{"formula": "hydrogenated amorphous silicon carbide (a-SiC:H, 42 at.% H, Si40C44H60 cell)", "case": "one triplet O2 molecule, most stable site in a single supercell, center 2.07 Å from the nearest unperturbed host atom, shortest guest–host distance d(O–H) = 1.97 Å", "xc": "PBE0-D3(BJ) on r2SCAN+rVV10 geometries", "remark": "not checked against measurements; the glass is a bond-switching model; the search can miss sites where the gas takes an electron or reacts", "incorporation energy E_inc (free-gas reference, negative means bound) [eV]": 0.27}
{"formula": "trigonal Ta2C (tantalum hemicarbide)", "sg": "P-3m1, #164", "case": "Ag(Ta)", "xc": "optB86b-vdW on r2SCAN geometries", "remark": "not checked against measurements", "Ag impurity formation energy, referenced to bulk Ag and bulk Ta [eV]": 3.84}
{"formula": "amorphous silicon oxycarbide with 9% C and no H (modelled as Si42C10O64)", "case": "one triplet O2 molecule, at one cell's lowest site, centred 3.08 Å from the nearest atom of the undisturbed glass, closest contact O to O 3.02 Å", "xc": "r2SCAN on r2SCAN+rVV10 geometries", "remark": "not checked against measurements; the glass is a bond-switching model; the search can miss sites where the gas takes an electron or reacts", "incorporation energy E_inc (free-gas reference, negative means bound) [eV]": -0.09}
{"formula": "W atom dissolved interstitially in amorphous Ru80P20", "case": "optimized from starting points in the largest free-volume pockets, avg. over sites", "xc": "RPBE on r2SCAN geometries", "remark": "not checked against measurements; a learned potential made the glass", "dissolution energy relative to bulk W [eV]": 0.53}
{"formula": "orthorhombic NiSi (nickel monosilicide)", "sg": "Pnma, #62", "case": "Sn(Ni), chemical potentials bounded by the elemental phases or spontaneous vacancy formation, competing compounds not considered", "xc": "PBEsol on r2SCAN geometries", "remark": "not checked against measurements", "E_sol(Sn), Ni-rich, μ_Sn = E_bulk(Sn) [eV]": 4.37, "E_sol(Sn), Si-rich, μ_Sn = E_bulk(Sn) [eV]": 3.19}
{"formula": "RhAl", "sg": "Pm-3m", "case": "interstitial F, most stable site, F next to 2 Al, F taken from HF with release of H2", "xc": "r2SCAN meta-GGA", "remark": "not checked against measurements", "E_sol (no ZPE) [eV]": 3.67, "zero-point-corrected energy of solution ΔE_sol [eV]": 3.62}
{"formula": "tetragonal CuAl2 (copper dialuminide)", "sg": "I4/mcm, #140", "case": "W(Cu), chemical potentials bounded by the elemental phases or spontaneous vacancy formation, competing compounds not considered", "xc": "optB86b-vdW on r2SCAN geometries", "remark": "not checked against measurements", "E_sol(W), Cu-rich, μ_W = E_bulk(W) [eV]": 1.67, "E_sol(W), Al-rich, μ_W = E_bulk(W) [eV]": 1.19}
{"formula": "Co", "sg": "Fm-3m", "case": "B trapped at a vacancy, ferromagnetic, B next to 12 Co, including the vacancy's formation, B taken from α-rhombohedral B", "xc": "r2SCAN on rescaled RPBE geometries", "remark": "not checked against measurements; this functional tends to overestimate metals' moments", "E_sol (no ZPE) [eV]": 1.47}
{"formula": "amorphous SiO2 network", "case": "one HCl molecule, most stable site in a single supercell, center 3.21 Å from the nearest unperturbed host atom, shortest guest–host distance d(H–O) = 2.01 Å", "xc": "r2SCAN on r2SCAN+rVV10 geometries", "remark": "not checked against measurements; a learned potential made the glass", "incorporation energy E_inc (free-gas reference, negative means bound) [eV]": -0.22}
{"formula": "Ti5Si3", "sg": "P63/mcm", "case": "W on Ti's site, the lowest of the inequivalent sites", "xc": "RPBE on r2SCAN geometries", "remark": "not checked against measurements", "W impurity formation energy, referenced to bulk W and bulk Ti [eV]": 0.49}
{"formula": "Ir atom dissolved interstitially in amorphous W36Si14N50", "case": "optimized from starting points in the largest free-volume pockets, avg. over sites", "xc": "RPBE on r2SCAN geometries", "remark": "not checked against measurements; a learned potential made the glass; the glass settled further at some sites", "dissolution energy relative to bulk Ir [eV]": 0.69}
{"formula": "one extra La atom in amorphous SiC:H containing 42% H", "case": "q = 0, ensemble mean over amorphous models, lowest-energy site in each", "xc": "r2SCAN meta-GGA", "remark": "not checked against measurements; the glass is a bond-switching model; charge or spin leaves the guest in some cells; the glass settled further in some cells", "dissolution energy relative to bulk La [eV]": 0.71, "solution energy relative to a free La atom [eV]": -3.22}
{"formula": "cubic Al (aluminum)", "sg": "Fm-3m, #225", "case": "vacancy-trapped oxygen, O adjacent to 3 Al, relative to the vacancy-free host and O2 gas", "xc": "r2SCAN meta-GGA", "remark": "not checked against measurements", "E_sol (no ZPE) [eV]": -2.90, "zero-point-corrected energy of solution ΔE_sol [eV]": -2.86}
{"formula": "Rh atom dissolved interstitially in amorphous HfSiO4", "case": "q = 0, ensemble mean over amorphous models, lowest-energy site in each", "xc": "r2SCAN meta-GGA", "remark": "not checked against measurements; a learned potential made the glass", "dissolution energy relative to bulk Rh [eV]": 2.53, "solution energy relative to a free Rh atom [eV]": -2.88}
{"formula": "amorphous Nb2O5 network", "case": "one H2 molecule, most stable site in a single supercell, center 2.59 Å from the nearest unperturbed host atom, shortest guest–host distance d(H–O) = 2.38 Å", "xc": "r2SCAN on r2SCAN+rVV10 geometries", "remark": "not checked against measurements; a learned potential made the glass", "incorporation energy E_inc (free-gas reference, negative means bound) [eV]": 0.06}
{"formula": "OsAl", "sg": "Pm-3m", "case": "C trapped at a vacancy of Os, C next to 2 Al and 3 Os, including the vacancy's formation, C taken from CH4 with release of H2, removed Os referred to the pure element", "xc": "RPBE on rescaled r2SCAN geometries", "remark": "not checked against measurements", "E_sol (no ZPE) [eV]": 4.03, "E_sol incl. r2SCAN ZPE [eV]": 3.52}